Simulation summary

Within hybrid DFT (HSE06), a C dangling bond (backed by three C) near the interface of SiO2 on diamond(111) (0.7 Å into the diamond from interface 1, total charge 0, reaction: C• + H2O → C-OH + H) (remark: one path at one site in one model; not checked against measurements) is found to have an initial-state energy relative to the isolated neutral dangling bond and gas-phase H₂O of 0.00 eV, a ΔETS vs. DB⁰ + H₂O(g) of 3.30 eV and a FS energy referenced to the separated reactants, neutral dangling bond and gas-phase H₂O of 2.47 eV.